GaAg2SbSe4 (space group Cmme, No. 67) | PBEsol | computed band-gap energy: 0.00 eV